When PbGeCSi in R3m is calculated with DFT (PBE), the density of states within about 0.4 eV of the Fermi energy is 0.099 states/eV per atom.